Na₂CaPbBr₆ (No. 146) | hybrid DFT (HSE06) | calculated least direct gap: 4.84 eV | calculated band gap with spin-orbit coupling: 4.00 eV | calculated least direct gap with spin-orbit coupling: 4.04 eV
PaCl₃ (No. 63) | hybrid DFT (HSE06) | calculated least direct gap: 1.38 eV
Na₃CaIn₃Cl₈ (No. 166) | hybrid DFT (HSE06) | calculated least direct gap: 3.55 eV | calculated band gap with spin-orbit coupling: 3.08 eV
Rb₃SbS₄ (No. 62) | hybrid DFT (HSE06) | calculated least direct gap: 3.27 eV | calculated band gap with spin-orbit coupling: 3.28 eV | calculated least direct gap with spin-orbit coupling: 3.28 eV